First-principles data

r2SCAN predicts that the (101) surface of Cd3V2O8 (Pmc21) (remark: may be polar) has a surface energy σ of 0.8 J/m^2.
r2SCAN gives Pd4SnSb (Pnma) a calculated density of 10.74 g/cm^3, an E_compound − E_competing phases of 13 meV per atom, a cohesive energy (E_coh) of 4.18 eV per atom and an electronic DOS g(EF) of 0.25 per eV per atom.
r2SCAN+U ΔSCF, scaled to measurement gives Ca2P2Se6 (P21/c) an est. first 4f-to-5d transition energy of Ce(III) in absorption of 2.84 eV.
r2SCAN gives Sc₅Se₆ (C2/m) a formation energy of -1.9 eV per atom.
HSE06 gives NiC₄O₄ (Pa3̄) a computed direct gap Eg^dir of 5.27 eV.
r2SCAN gives PtCuZn2 (Pmmn) a formation energy of -0.4 eV per atom.
r2SCAN gives the (0001) facet of InAcCa (P6₃/mmc) a surface energy σ of 0.8 J/m^2.
r2SCAN gives a Clᵢ center in Ti₈ON₃ (C2/m) an effective volume of one added chlorine atom of 12.2 Å3 and a change in total magnetization of the cell upon insertion of one Cl atom of 0.00 Bohr magnetons.
r2SCAN predicts that LaOs4Ge6 (I-42m) has a net magnetization of 0.0 μ_B/atom.
r2SCAN predicts that interstitial H in theta-CuAl2 (I4/mcm) has a binding energy of an extra hydrogen atom to the host lattice of -0.34 eV, an effective volume of one added hydrogen atom of 6.2 Å3 and a change in total magnetization of the cell upon insertion of one H atom of 0.00 Bohr magnetons.
r2SCAN gives the (301) facet of σ-Al₄Ta₁₁ a surface energy σ of 2.6 J/m^2.
r2SCAN gives ZrSc₄N₄ (I4/m) a calculated density of 4.67 g/cm^3, an E_compound − E_competing phases of 52 meV per atom, a cohesive energy (E_coh) of 6.44 eV per atom and an electronic DOS g(EF) of 0.27 per eV per atom.
r2SCAN predicts that Ta₂MgO₄ (Pnnm) has a compression modulus of 187 GPa.
HSE06 gives C6N4S2Cl2 (P21/c) a computed direct gap Eg^dir of 3.24 eV.
r2SCAN predicts that the (201) facet of Co₅Fe₂ (C2/m) has a surface energy σ of 2.7 J/m^2.
r2SCAN predicts that BiLaCaSrO₆ (Pc) has a depth of the in-gap state of the self-trapped hole of 1.75 eV and a hole self-trapping energy of 0.608 eV.